compound & symmetry & case & method & remark & result \\
\hline
scandium zirconium selenide (ScZrSe) & - & (101) surface slab, ca. 10 Å thick, in the ordered crystal's own setting, outermost Sc sites occupied by Ga & DFT-r2SCAN & - & N(E) within ~0.2 eV of E_F 0.717 states/eV per atom \\
MgAg3 & - & (0001) film, about 7 Å thick, with Cu for the outermost Ag & DFT-r2SCAN & doubtful & N(E) within ~0.2 eV of E_F 0.625 states/eV per atom \\
Pt7SnSb2 & I4/mmm & (100) surface, 4.0 Å film & DFT-HSE06 & - & N(E) within ~0.2 eV of E_F 0.308 states/eV per atom \\
PtPd2Cu intermetallic & Cmcm, no. 63 & (001)-oriented surface, thickness t = 5.7 Å & DFT-r2SCAN & - & N(E) within ~0.2 eV of E_F 1.470 states/eV per atom \\
Ga3Al2P2Sb3 & R3m, no. 160 & - & DFT-PBEsol & - & N(E) within ~0.2 eV of E_F 0.030 states/eV per atom \\
Sc5SiSe4 & - & (100) surface slab, roughly 9 Å in thickness, a {310} face of the cubic parent, outermost selenium substituted with tellurium & DFT-HSE06 & - & N(E) within ~0.2 eV of E_F 0.371 states/eV per atom \\
Ba2CuZn intermetallic & P6_3/mmc, no. 194 & - & DFT-HSE06 & - & N(E) within ~0.2 eV of E_F 0.726 states/eV per atom \\
RhPt3 & I4/mmm & - & r2SCAN+SOC & - & N(E) within ~0.2 eV of E_F 1.660 states/eV per atom; mean magnitude of the group velocity on the Fermi surface 3.150 10⁵ m/s \\
Ti3Fe4Ga intermetallic & P4/mmm, no. 123 & (110)-oriented surface, thickness t = 4.1 Å & DFT-r2SCAN & doubtful & N(E) within ~0.2 eV of E_F 0.765 states/eV per atom; spin polarization P close to the Fermi level -42.26 %; maximum local spin moment 2.307 μB \\
LaY4Au5 intermetallic & - & (110) surface slab, approximately 10 Å thick, with Ag on the outermost Au sites & DFT-HSE06 & doubtful & N(E) within ~0.2 eV of E_F 0.764 states/eV per atom \\
NbSiSe & P4/nmm & - & DFT (LDA) & - & N(E) within ~0.2 eV of E_F 0.448 states/eV per atom \\
TiTaMo2 intermetallic & Cmcm, no. 63 & (001)-oriented surface, thickness t = 6.7 Å & DFT-PBEsol & - & N(E) within ~0.2 eV of E_F 1.043 states/eV per atom \\
hafnium tantalum selenide (HfTa2Se6) & C2/m, no. 12 & freestanding sheet, number of layers: 2 & rVV10 & - & N(E) within ~0.2 eV of E_F 0.543 states/eV per atom \\
Ti4TaAl5 intermetallic & P4/mmm, no. 123 & (110)-oriented surface, thickness t = 4.0 Å & HISS & - & N(E) within ~0.2 eV of E_F 0.765 states/eV per atom \\
Hf4SbAsP2 & P-6m2 & - & DFT-HSE06 & - & N(E) within ~0.2 eV of E_F 0.167 states/eV per atom \\
Ti3W2Zn & - & (110) film, about 9 Å thick, with Zr for the outermost Ti & DFT-HSE06 & - & N(E) within ~0.2 eV of E_F 0.737 states/eV per atom \\
titanium aluminum antimonide (Ti4AlSb) & - & (110) surface slab, approximately 10 Å thick, indexed in the unit cell of the ordered structure & DFT-HSE06 & - & N(E) within ~0.2 eV of E_F 0.750 states/eV per atom \\
W2Mo5 & I4/mmm & - & DFT-PBEsol & doubtful & N(E) within ~0.2 eV of E_F 0.535 states/eV per atom \\
LaRhGe & I41md & (110) surface, 6.1 Å film & DFT-r2SCAN & - & N(E) within ~0.2 eV of E_F 0.748 states/eV per atom \\
niobium ruthenium germanide (NbRuGe) & P-6m2, no. 187 & - & DFT-HSE06 & - & N(E) within ~0.2 eV of E_F 0.366 states/eV per atom; mean magnitude of the group velocity on the Fermi surface 7.428 10⁵ m/s \\
Ta4CoAl & P4/mcc & (110) surface, 8.8 Å film & DFT-PBEsol & - & N(E) within ~0.2 eV of E_F 1.280 states/eV per atom \\
Hf5PtZn4 intermetallic & P4/mmm, no. 123 & - & DFT-r2SCAN & - & N(E) within ~0.2 eV of E_F 0.513 states/eV per atom \\
ScHfCu intermetallic & I4mm, no. 107 & (110)-oriented surface, thickness t = 6.7 Å & BLYP & - & N(E) within ~0.2 eV of E_F 1.173 states/eV per atom \\
Mg4PtSi2 & R-3m & - & MVS & - & N(E) within ~0.2 eV of E_F 0.346 states/eV per atom \\